compound, space group, case, theory, average DOS within approximately ±0.2 eV of the Fermi level [states/eV per atom]
TaSi3C4, "P3m1, No. 156", +1.6% uniaxial strain parallel to [0001], DFT-PBE, 0.374